DFT results

| Crystal | Case | Functional | Remark | Core-level Hf 4f7/2 binding energy (from the vacuum level of the adsorbate-free surface, calibrated to one measured line) [eV] |
|---|---|---|---|---|
| HfO2(-111) (monoclinic, clean surface) | surface Hf atom (bonded to 6 O, and to Cl of the adsorbate; 1.4 Å below the adsorbate-free surface's top heavy atom; Hf-O 2.10 to 2.19 Å, Hf-adsorbate Cl 2.67 Å) beside the adsorbed product of the step SiCl3* → SiCl2* + Cl* (earlier: Si2Cl6 dissociates at its bond to SiCl3; SiCl3 = trichlorosilyl), at a coverage of 0.76/nm² | PBEsol ΔSCF on r2SCAN+rVV10 geometries | its lab check passed, but had no case like this; its calibration, in a metal, may not carry over; the product may have lower forms; less sure for a transition metal in a compound | 21.67 |